Computed values

HSE06@PBE gives Hf2 S6 Zr1 (space group C2/m) a calculated band gap of 1.69 eV.